- NiAuCd2 (R3m): DFT-r2SCAN lowest ω_opt(Γ) (< 0 if imaginary) 46.24 cm⁻¹
- ordered Zr0.5Ti0.5PdCuIn (P-4m2): DFT-PBEsol lowest ω_opt(Γ) (< 0 if imaginary) 27.77 cm⁻¹
- Y2Cu2Te (P-6m2): DFT-HSE06 lowest ω_opt(Γ) (< 0 if imaginary) 62.86 cm⁻¹
- Sr2GaO4 (I4/mmm), lattice fixed to that of Sr2AlO4: SevenNet-0 (machine-learned potential) lowest ω_opt(Γ) (< 0 if imaginary) 107.6 cm⁻¹
- Sr4HfPbO8 (P2/m), sheared by +2.25% between the [001] and [010] axes: DFT-PBEsol lowest ω_opt(Γ) (< 0 if imaginary) 36.92 cm⁻¹, relative permittivity ε_r (electronic contribution, averaged over directions) 4.349, isotropically averaged refractive index n(λ → ∞) 2.085
- Rb3GaH6 (Fm-3m): DFT-r2SCAN lowest ω_opt(Γ) (< 0 if imaginary) -148.7 cm⁻¹, relative permittivity ε_r (electronic contribution, averaged over directions) 3.241, isotropically averaged refractive index n(λ → ∞) 1.800, Δn (n_e − n_o) 0.000
- CuSn2 (Fm-3m): HISS lowest ω_opt(Γ) (< 0 if imaginary) 107.6 cm⁻¹
- Au2AgSn (Pm): MACE-MPA-0 (machine-learned potential) (remark: doubtful) lowest ω_opt(Γ) (< 0 if imaginary) 29.21 cm⁻¹
- ordered HfS0.5Se0.5Te (P3m1): rVV10 lowest ω_opt(Γ) (< 0 if imaginary) 13.86 cm⁻¹
- In2O3 (P63/mmc), at 2 GPa: DFT-r2SCAN lowest ω_opt(Γ) (< 0 if imaginary) 68.91 cm⁻¹
- CoGe2 (Cmce), +1.5% biaxial strain in the (001) plane: PET-OMat-S (machine-learned potential) lowest ω_opt(Γ) (< 0 if imaginary) 101.2 cm⁻¹
- thortveitite (Sc2Si2O7) (C2/m), -2.4% biaxial strain in the (001) plane: DFT-r2SCAN lowest ω_opt(Γ) (< 0 if imaginary) 141.4 cm⁻¹, relative permittivity ε_r (electronic contribution, averaged over directions) 3.337, isotropically averaged refractive index n(λ → ∞) 1.827; vs experiment: unstrained Sc2Si2O7 (thortveitite, C2/m): refractive index 1.793 (single crystal, at 589 nm, middle principal value)
- Pd2CuAl (I4/mmm): GAM lowest ω_opt(Γ) (< 0 if imaginary) 141.1 cm⁻¹
- InTaO4 (I41/a): MACE-MPA-0+D3(BJ) (machine-learned potential) lowest ω_opt(Γ) (< 0 if imaginary) -43.80 cm⁻¹
- K2AlF6 (P-3m1): DFT-PBEsol lowest ω_opt(Γ) (< 0 if imaginary) 36.35 cm⁻¹
- In5N4P (R3m), at 10 GPa: DFT-PBEsol lowest ω_opt(Γ) (< 0 if imaginary) 23.40 cm⁻¹
- NbPt (P2/m), lattice fixed to that of NbCu: DFT-r2SCAN lowest ω_opt(Γ) (< 0 if imaginary) 101.1 cm⁻¹
- ScI3 (R-3): PET-OMat-S+D3(BJ) (machine-learned potential) lowest ω_opt(Γ) (< 0 if imaginary) 46.22 cm⁻¹
- SrPtSn2Si (I4mm), on the lattice of BaPtSn2Si: DFT-r2SCAN lowest ω_opt(Γ) (< 0 if imaginary) 76.12 cm⁻¹
- Ca2PtN2 (I4/mmm): SevenNet-l3i5 (machine-learned potential) lowest ω_opt(Γ) (< 0 if imaginary) 123.9 cm⁻¹
- SrCa2Sb2 (P-3m1): PET-OMat-S+D3(BJ) (machine-learned potential) lowest ω_opt(Γ) (< 0 if imaginary) 75.42 cm⁻¹, κ_l,avg (300 K) 2.847 W/m-K, basal-plane (⊥ c) lattice thermal conductivity at T = 300 K 2.685 W/m-K, κ_L along the c axis at 300 K 3.170 W/m-K, isotopically pure lattice thermal conductivity κ_pure at 300 K, averaged over x, y and z 2.862 W/m-K
- HgGaAlS3Se (P1), (010) biaxial strain, ε = -1%: DFT-PBEsol lowest ω_opt(Γ) (< 0 if imaginary) 53.58 cm⁻¹, relative permittivity ε_r (electronic contribution, averaged over directions) 7.004, isotropically averaged refractive index n(λ → ∞) 2.647
- Zr2NbIn (P4/mmm): MACE-MPA-0 (machine-learned potential) lowest ω_opt(Γ) (< 0 if imaginary) 110.4 cm⁻¹
- TiCu3 (Fm-3m): DFT-HSE06 lowest ω_opt(Γ) (< 0 if imaginary) 147.1 cm⁻¹
- RhGaS (Pmn21), uniaxial strain ∥ [010]: +2%, transverse dimensions constant: DFT-r2SCAN lowest ω_opt(Γ) (< 0 if imaginary) 83.85 cm⁻¹
- CsLiMnTe2 (I-4m2), (001) biaxial strain, ε = +0.8%: SevenNet-0 (machine-learned potential) (remark: not the ground state) lowest ω_opt(Γ) (< 0 if imaginary) 32.72 cm⁻¹
- Al7As2Sb5 (R3m): DFT-r2SCAN lowest ω_opt(Γ) (< 0 if imaginary) 33.33 cm⁻¹
- ordered Mg0.6Hg0.4O (Immm): PET-OMAD-S (machine-learned potential) lowest ω_opt(Γ) (< 0 if imaginary) 37.30 cm⁻¹
- Sr2ScTaO6 (P4/mmm), on the lattice of Ba2ScTaO6: DFT-PBEsol lowest ω_opt(Γ) (< 0 if imaginary) -124.5 cm⁻¹
- Ti2TaAl3 (Pmmm): EAM (force field) (remark: doubtful: it relaxed to a cell whose proportions differ from the given one's by over 8%) lowest ω_opt(Γ) (< 0 if imaginary) -62.84 cm⁻¹
- 1T-VSe2 (P-3m1), -0.8% biaxial strain in the (0001) plane: DFT (LDA) (remark: doubtful) lowest ω_opt(Γ) (< 0 if imaginary) 154.0 cm⁻¹
- BaSnF6 (Fm-3m), (001) biaxial strain, ε = -1.6%: PET-MAD-S 1.6 (machine-learned potential) lowest ω_opt(Γ) (< 0 if imaginary) -53.03 cm⁻¹